Computed values

We ran DD-r2SCAN on the Si(C)–Ti(Si) complex in 4H-silicon carbide (lowest-energy structure taken separately for each charge) (remark: not checked against measurements) and found that its relaxation volume (charge +1, Fermi level at the valence band top) is 18.0 Å³, its relaxation volume (charge +1, Fermi level at the conduction band bottom) is 18.5 Å³, its slope of the formation energy with tensile biaxial strain in the (001) plane (charge +1, Fermi level at the valence band top) is -734 meV/% and its slope of the formation energy with tensile strain under uniaxial stress along [100] (charge +1, Fermi level at the valence band top) is -293 meV/%.